Computed values

PBEsol gives orthorhombic IrPdO₄ (iridium palladium oxide) in Cmmm ((001) biaxial strain, ε = +1.5%) an electronic density of states near the Fermi level (within about 0.2 eV) of 0.700 states/eV per atom, a spin polarization near EF of 6.05 % and a highest spin moment of any atom of 0.233 μB.